At the r²SCAN+rVV10 level, a surface Co atom (bonded to 9 Co, and to C of the adsorbate; 0.1 Å above the adsorbate-free surface's top heavy atom; one of 3 alike) beside the adsorbed product of the step Mo(CO)6 → Mo(CO)5* + CO* on bare Co(0001) (coverage 1.19 per nm²) (remark: the product may have lower forms) shows a smallest bond length d(Co–Co) of 2.42 angstrom, a Co-Co bond length (max) of 2.47 angstrom and a Co(surface)-C(adsorbate) bond distance of 1.97 angstrom.